DFT results

| Formula | Symmetry | Case | Functional | Remark | Result |
|---|---|---|---|---|---|
| copper | Fm-3m, #225 | B atom adsorption on the (100) surface, unreconstructed, with the step along [011], on the vicinal (9 -1 1) surface with terraces 11.4 Å wide, one B per 7.6 Å of step, with B in the terrace's middle, bonded to 4 Cu of the terrace and 1 Cu beneath the surface | GGA-PBEsol | - | perpendicular distance d⊥ above the bulk-terminated terrace 0.49 Å; closest B-Cu contact 1.94 Å |
| amorphous TeO2 | - | reaction Te-O + NH3 → Te-NH2 + H-O of one molecule with one Te-O bond, at one 1.84 Å bond picked for a low transition state, with the attacked Te bonded to 4 O, and the leaving O to 1 Te, at the transition state | r²SCAN+rVV10 | a learned potential made the glass; the attacked bond doesn't fully break | atoms-in-molecules (AIM) charge on the Te undergoing attack 2.28 e; net atomic charge of the leaving O from Bader analysis -1.18 e; Bader charge of the nitrogen from the molecule -1.34 e; Bader charge q(H) of the transferred atom 0.55 e |
| C interstitial near the SiO2/4H-SiC(1-100) interface | - | 0.9 Å into the 4H-SiC from interface 1, bonded to 3 C at charge +2, bonded to 3 C + 1 Si at charge -2 | HSE | one site in one model; the defect moves or rebonds away from this site | net spin magnetic moment in charge state -2 0.00 μ_B; d_min of the C atom (bond to C, q = -2) 1.534 Å; intrinsic atomic orbital (IAO) partial charge of C in charge state -2 -0.25 e |
| amorphous oxide with a metal composition of In:Ga:Zn = 1:3:6 | - | O atom (bonded to 1 Ga and 2 Zn; 2.96 Å from the defect) at an O vacancy (charge +2; the missing O was bonded to 1 In, 1 Ga and 2 Zn; nearest metals Ga at 2.2 Å, Zn at 2.2 Å, Zn at 2.3 Å, In at 2.5 Å and Zn at 2.9 Å) | LAK on r²SCAN geometries | such values missed their lab check; a learned potential made the glass | NQCC C_Q for ¹⁷O 4.93 MHz |
| the reaction RuCp2* + H* → Ru(Cp)* + CpH* on Ru(10-15) precovered with 11.8 H per nm² | - | 1.69 nm² cell | RPBE//rev-vdW-DF2 | an adsorbate's ring lies on the surface, and has nearly left its metal; the barrier may be far too high, as the path may not begin at the reactant's lowest pose; the barrier may be too low, as DFT didn't follow the whole path; DFT didn't follow the whole path | transition-state energy relative to the separately adsorbed reactants 1.78 eV |
| AlMe2(OiPr) adsorbed on bare θ-TaN(0001), ending in Ta | - | molecular adsorption, coverage 1.12 nm⁻² | r²SCAN+rVV10 | the surface is metastable, as it has a lower form; at best metastable, as a reacted form is lower in r2SCAN+rVV10 | largest-magnitude change in C-H bond length on adsorption (signed) 0.060 Å |
| monoclinic gallium sesquioxide | - | native O interstitial adjacent to a Ti dopant on a Ga site (O(i)–Ti(Ga)), charge 0, spin 1/2, on the Ga site with 6 O at a mean 2.00 Å, about C1 symmetry, nucleus: Ga with 6 O at 1.88 to 2.14 Å, 3.35 Å from the atom with the most spin | PBEsol on HSE06 geometries | this charge is never the stable one | e²qQ/h for ⁶⁹Ga -19.3 MHz; spin density integrated over the atom's Voronoi cell 0.000 electrons |
| elementary step CH3CNCH2* → CH3CN* + CH2* over (Ni,Si)-terminated NiSi(010) indexed with b < a < c | - | - | rev-vdW-DF2 | not checked against measurements | ΔEr (each adsorbed species calculated separately) -0.44 eV |
| 4H-carborundum | P63mc, #186 | Be dopant on a Si site adjacent to an Al dopant on a Si site (BeSi–AlSi), 4H polytype, charge 0, spin 1/2, on the hexagonal site of Si and the quasi-cubic site of Si, about Cs symmetry, nucleus: C with 3 Si at 1.86 to 1.87 Å and 1 Be at 2.10 Å, with the most spin, mean of 2 alike | HSE | the ground state is unsure; may be spin-contaminated | isotropic ¹³C hyperfine coupling constant 48.2 MHz; dipolar ¹³C hyperfine coupling constant T (A∥ = a_iso + 2T) 37.2 MHz; spin density integrated over the atom's Voronoi cell 0.403 electrons; s-projected spin magnetization within the atom's PAW sphere 0.014 electrons; p contribution to the site's PAW-sphere spin magnetisation 0.217 electrons |
| CO* elimination from Rh(acac)(CO)2* to Rh(acac)(CO)* on Rh(211) precovered by 4.5 Si per nm² | - | 1.78 nm² cell, acac: acetylacetonate | harmonic transition-state theory on RPBE//rev-vdW-DF2 | may be too fast, as any rise to the separated fragments isn't counted | log10 of the forward rate coefficient in s⁻¹ at 200 °C 3.1; log10 of the forward rate coefficient in s⁻¹ at 300 °C 4.6; log10 of the forward rate coefficient in s⁻¹ at 400 °C 5.7; log10 of the reaction probability per incident gas molecule at 300 °C -8.6 |
| cubic Y2O3 | Ia-3 | Zr on Y's site next to interstitial H, charge -1, C1 symmetry, local vibrational mode: the 2nd highest of 3 | r²SCAN | - | fraction of the mode's kinetic energy localized on the defect's H atom 0.97; angle between ⟨111⟩ and the displacement of the defect H atom 19 ° |
| ordered Hf0.5Zr0.5O2 | Pc, #7 | H interstitial adjacent to an Al dopant on a Zr site (H(i)–Al(Zr)), polar orthorhombic phase, Hf and Zr in alternate (001) planes, charge +1, spin 1/2, about C1 symmetry, nucleus: Zr with 7 O at 2.04 to 2.25 Å, 2.04 Å from the atom with the most spin | r²SCAN on HSE06 geometries | a lower, rearranged state exists; the isotropic part is numerically unsure by about 3 MHz; the isotropic part lacks core polarization; in a test radical the isotropic part was over 25% off the all-electron value | ⁹¹Zr isotropic hyperfine coupling constant 13.1 MHz |
| Co(iPr-dad)2 adsorbed on Co/Si-terminated CoSi(100) precovered with 10.2 H per nm² | - | 1.56 nm² cell, iPr-dad: 1,4-diisopropyl-1,4-diazabutadiene | rev-vdW-DF2 | - | total net Bader charge summed over the adsorbate atoms 0.38 e; work function change upon adsorption, ΔΦ -1.33 eV; largest harmonic frequency of the adsorbed species 3095 1/cm |
| amorphous InGaZnO4 (a-InGaZnO4) | - | Zn atom (with a share of the trapped electrons; neighbours O at 2.01, 2.09, 2.30 and 2.31 Å; nearest metal Ga at 2.40 Å; 1.72 Å from the defect) at an O vacancy holding one H (charge -1; as H on metal; the missing O was bonded to 1 In, 1 Ga and 1 Zn; nearest metals Ga at 1.7 Å, Zn at 1.7 Å, In at 2.4 Å, Ga at 2.6 Å and In at 2.9 Å) | HSE06 ΔSCF on r²SCAN geometries | not checked against measurements; a learned potential made the glass; it may ionize in a larger cell; metals trap two of the electrons, and in HSE06 such forms are almost never as stable as charge +1; without the cell's charged background, about 0.2 eV higher per unit of positive charge | Zn 2p XPS binding energy shift vs. the mean over Zn atoms in the defect-free film -0.38 eV |
| amorphous oxide with a metal composition of In:Ga:Zn = 2:1:1 | - | In atom (bonded to 6 O; 3.27 Å from the defect) at interstitial H (charge +1; as a hydroxyl; nearest metals Zn at 2.5 Å, In at 2.5 Å, Ga at 2.7 Å, In at 2.7 Å and In at 2.9 Å) | r²SCAN | such values missed their lab check, which had only other elements; a learned potential made the glass; includes a lasting rearrangement of the glass | C_Q (e²qQ/h) of ¹¹⁵In 122 MHz; ηQ 0.73 |
| AlN(10-10) surface with each top-layer Al capped by one OH and each top-layer N by one H | - | those unreacted N-H bonds that were held in place (5 per cell) around the step O-H* + HfCl4 → O-HfCl3* + HCl, cell area 0.9 nm² | finite-field PBEsol | not checked against measurements; the product may have lower forms; each bond is taken as a local mode | sum of the infrared intensities of their stretching vibrations after the step, for light polarized along the surface normal 131 km/mol |
| amorphous oxide with a metal composition of In:Ga:Zn = 2:3:1 | - | O atom (bonded to 2 In and 1 Ga; 3.44 Å from the defect) at interstitial H (charge -1; as H on metal; nearest metals In at 1.9 Å, In at 1.9 Å, In at 2.8 Å, Ga at 3.0 Å and Ga at 3.1 Å) | r²SCAN | not checked against measurements; a learned potential made the glass; usually not the lowest form at this charge; includes a lasting rearrangement of the glass; without the cell's charged background, about 0.2 eV higher per unit of positive charge; with the core hole its sign may differ | initial-state oxygen 1s core-electron binding energy minus its mean value in the film without defects -0.68 eV; initial-state chemical shift of the O 1s XPS binding energy from the same atom's defect-free value -0.17 eV |
| alpha-Al2O3 | R-3c | interstitial Ta, charge -1, spin 1, about C1 symmetry, nucleus: O with 4 Al at 1.83 to 1.98 Å, 3.28 Å from the atom with the most spin | r²SCAN on HSE06 geometries | this charge is never the stable one; the ground state is unsure | ¹⁷O quadrupolar coupling constant CQ 2.09 MHz; spin density integrated over the atom's Voronoi cell 0.026 electrons |
| strontium and titanium co-doped zinc blende GaN, 16.7 at.% Sr and 16.7 at.% Ti on the cation sublattice | - | zero stress, one Ga32Sr8Ti8N48 special quasirandom structure (SQS) | r²SCAN | not checked against measurements | a-axis lattice constant 4.683 Å |
| bulkward diffusion of C at C54-phase TiSi2(131) (Si/Ti termination) | - | axes a < b < c, 1.4 C atoms/nm², from the most stable surface site to the most stable site at most 2.15 Å below the surface | r²SCAN+rVV10 + harmonic transition-state theory on rescaled rev-vdW-DF2 geometries and vibrations | not checked against measurements; the highest saddle may be that of a move along the surface; rough, as the saddle is mainly a motion of other atoms; the saddle leads to a state with a displaced host atom | log₁₀[k(200 °C)/s⁻¹] 6.0; log₁₀[k(300 °C)/s⁻¹] 7.2; log₁₀[k(400 °C)/s⁻¹] 8.0 |
| otherwise H-saturated Si(110) surface | - | band of the rock of SiH2 bonded to C and Ge (mixed with the rock of CH3 bonded to Si; one mode per cell) at the reacting site after the step SiH3CH3(g) → SiH2CH3* + H* (at two bonded surface atoms (bare Ge and bare Ge)), cell area 1.3 nm² | r²SCAN+rVV10 | not checked against measurements; the product may have lower forms | IR intensity per cell with the field normal to the surface 0.2 km/mol |
| In dangling bond with two P and one O back bonds near the interface between Al2O3 and In-terminated InP(001) | - | 0.4 Å into the InP from interface 2, the lower cation-terminated (001) face of InP against Al2O3, total charge +1, reaction: In-H → bare In + H in a nearby bond | HSE | one path at one site in one model; the bonds that change differ from those named; not checked against measurements | ETS (ref. neutral passivated site + h⁺ at the InP VBM) 0.37 eV |
| non-crystalline CaMgSi2O6 | - | reaction Si-O + NH3 → Si-NH2 + H-O of one molecule with one Si-O bond, scission of one typical 1.68 Å bond, first shell of attacked Si: 4 O, of departing O: 2 Si + 1 Ca, O-centered angles involving this bond 89° and 124° | rev-vdW-DF2 on r²SCAN+rVV10 geometries | the same calculation in r2SCAN+rVV10 missed its lab check on reaction energies; a learned potential made the glass; other bonds change too; the search is unsure in glasses with a metal; includes a lasting rearrangement of the glass | energy change on reaction, starting from the free gas and the gas-free glass (negative when favoured) 1.14 eV |
| Br loss from SiBr3I* to give SiBr2I* and Br* on the Si-terminated (210) facet of HfSi (axis convention b < c < a) | - | - | r²SCAN+rVV10//rev-vdW-DF2 | the same calculation in rev-vdW-DF2 missed its lab check; a lower path, on which other bonds change too, may exist; the barrier may be too low, as DFT didn't follow the whole path; it probably has a faster way to split | transition-state energy referenced to the vapor-phase reactant -2.17 eV |